First-principles data

O₄RuW [Pmmm] by PBE (remark: doubtful: the average over energy may be far from the value at the Fermi level itself, and can even change the other way) => D(E) averaged from about 0.4 eV below to about 0.4 eV above E_F 0.500 states/eV per atom